Calculated properties

LAK on r2SCAN geometries gives an O atom (bonded to 3 In; to 3 In and 1 Ga without the defect; 2.53 Å from the defect) at an O vacancy (charge +2; the missing O was bonded to 2 In and 2 Zn; nearest metals Zn at 2.1 Å, In at 2.3 Å, In at 2.4 Å, Zn at 2.6 Å and Ga at 3.2 Å) in InGaZnO4 in the amorphous phase (remark: such values missed their lab check; a learned potential made the glass) a C_Q (e²qQ/h) of ¹⁷O of 3.93 MHz.